We ran DD-PBE0 on HSE06 geometries on the complex formed by substitutional Sb and interstitial C in diamond cubic Si (Fd-3m) (charge +2, spin 1/2, about Cs symmetry, nucleus: Si with 4 Si at 2.33 to 2.36 Å, 3.36 Å from the atom with the most spin, mean of 2 alike) (remark: the isotropic part lacks core polarization) and found that its isotropic ²⁹Si hyperfine coupling a is -14.9 MHz and its axial ²⁹Si hyperfine coupling b (A∥ = a + 2b) is -4.88 MHz.
When copper (110) surface, bare before adsorption, with 16.7 × 10¹⁴ H atoms/cm² adsorbed (0.72 nm² cell) is calculated with r²SCAN+rVV10 (remark: a rebuilt layer, which a real surface needn't reach; this method missed its lab check on level shifts), the work function is 4.59 eV and the change in work function from the unmodified surface is 0.05 eV.
We ran ωB97M-V//PBE0-D3(BJ) on gaseous TaEt2 and found that its ground-state spin multiplicity is 2.
We ran harmonic transition-state theory on RPBE//rev-vdW-DF2 on the elementary step CH3C(CH)(CH3)NH2* + O* → CH3C(C)(CH3)NH2* + OH* on Ru(0001) and found that its log10 of the forward rate constant in s⁻¹ (200 °C, per site at unit coverages) is -0.6, its log10 of the forward rate constant in s⁻¹ (300 °C, per site at unit coverages) is 1.9, its log10 of the forward rate constant in s⁻¹ (400 °C, per site at unit coverages) is 3.6 and its log10 of the backward rate constant in s⁻¹ (300 °C, per site at unit coverages) is 3.0.
When an O atom (bonded to 2 In and 2 Zn; 4.00 Å from the defect) at an O vacancy holding two H (charge +2; as one H on metal and a hydroxyl; the missing O was bonded to 3 Ga; nearest metals Ga at 1.6 Å, Ga at 2.1 Å, Ga at 2.7 Å, Ga at 2.9 Å and In at 3.4 Å) in a-InGaZnO4 model prepared by cooling at 3 K/ps is calculated with r²SCAN (remark: such values missed their lab check; a learned potential made the glass; includes a lasting rearrangement of the glass), the quadrupole coupling C_Q of ¹⁷O is -2.05 MHz and the field-gradient asymmetry η is 0.78.
When the reaction Si-O + HF → Si-F + H-O of one molecule with one Si-O bond in a-Hf2Si2O5N2 (at one 1.59 Å bond picked as typical, with the attacked Si bonded to 2 O and 2 N, and the leaving O to 1 Si and 1 Hf at an angle of 171° to the bond, in the product) is calculated with r²SCAN+rVV10 (remark: a learned potential made the glass; other bonds change too; the attacked bond doesn't fully break), the distance from the attacked Si to the leaving O is 1.75 Å, the distance from the attacked Si to the molecule's F is 1.74 Å, the distance from the molecule's F to the transferred H is 3.18 Å and the distance from the leaving O to the transferred H is 0.98 Å.
We ran scalar-relativistic LDA on a single gas-phase pair of neutral Mn and Cu atoms (lowest electronic state found, relative to the separate atoms) (remark: not checked against measurements) and found that its interaction energy (0.25 Å apart) is 7786.2 eV, its interaction energy (0.3 Å apart) is 5027.6 eV, its interaction energy (0.35 Å apart) is 3429.0 eV, its interaction energy (0.4 Å apart) is 2422.0 eV, its interaction energy (0.45 Å apart) is 1665.8 eV and its interaction energy (0.5 Å apart) is 1163.1 eV.
We ran r²SCAN+rVV10 on the reaction C4H10O3P* → C4H9* + HO3P* at a full inhibitor layer of butylphosphonic acid (bound by BuPO3H2 → PC4H10O3* + H*; 3.8 per nm²) on clean C54-TiSi2(001) surface (1.57 nm² cell) (remark: the slab has a lower form) and found that its P-C distance at the transition state (a bond that the reaction breaks) is 2.28 Å and its lower bound on the transition state's imaginary frequency is 242 cm-1.